Calculated properties

According to HSE06 on r2SCAN geometries, an O atom (neighbours Ga at 1.81 Å (which has 3 O), Ga at 2.08 Å (5 O), In at 2.28 Å (6 O), In at 2.62 Å (6 O); 2.88 Å from the defect) at an O vacancy (charge +1; the missing O was bonded to 2 In and 1 Ga; nearest metals Ga at 1.8 Å, In at 2.2 Å, In at 2.6 Å, In at 3.2 Å and In at 3.4 Å) in amorphous In-Ga-O with In:Ga = 2:1 (remark: not checked against measurements; a learned potential made the glass; it may ionize in a larger cell; this form is never the stable one in HSE06) has a ¹⁷O Fermi contact term of -37.6 MHz, an oxygen-17 principal hyperfine parameter A of smallest magnitude of -27.1 MHz, a ¹⁷O HFC tensor principal value of intermediate magnitude of -27.8 MHz and a principal ¹⁷O HFCC (largest in magnitude) of -58.0 MHz.

According to optB88-vdW//r2SCAN+rVV10, the reaction O-H* + Ru(cymene)(chd) → O-Ru(cymene)(chd·H)* (Ru(cymene)(chd) = (1,3-cyclohexadiene)(p-cymene)ruthenium) on SiOCH, modeled as methylated amorphous SiO2 with 2.8 Si-CH3 and 1.4 OH per nm² (cell footprint 1.45 nm²) (remark: r2SCAN+rVV10 missed its lab check on barriers; a lower path may exist; one patch of a glass that a learned potential made; the slab may have a lower form) has an activation energy E_a referenced to the adsorbed state of 0.95 eV and an E_TS − E(separated reactants) of -0.28 eV.

At the ωB97M-V//ωB97X-D3(BJ) level, the gas-phase ligand exchange Cu(iPr-amd) + Zn(C2H5)2 → Cu(C2H5) + Zn(iPr-amd)(C2H5) (iPr-amd: N,N'-diisopropylacetamidinate) (remark: not checked against measurements) shows an enthalpy of reaction at 298 K of -28.7 kJ mol⁻¹, a Gibbs free energy of reaction at 100 °C and 1 bar of -23.9 kJ mol⁻¹, a Gibbs free energy of reaction at 200 °C and 1 bar of -22.4 kJ mol⁻¹, a Gibbs free energy of reaction at 300 °C and 1 bar of -20.9 kJ mol⁻¹ and a Gibbs free energy of reaction at 400 °C and 1 bar of -19.4 kJ mol⁻¹.

According to r2SCAN + T-matrix and Boltzmann transport, a substitutional arsenic impurity at the oxygen site (As(O)) in corundum (Al2O3) (charge state +5, off-site As (interstitial–vacancy-like), free-carrier scattering neglected, directionally averaged) (remark: this method missed its lab check on dopants that give free carriers; the defect's scattering is probably a little low; rough, as it's largely extrapolated to long waves) has a lattice part of the thermal conductivity at room temperature with 1 × 10²¹ defects per cm³ of 7.78 W/m·K.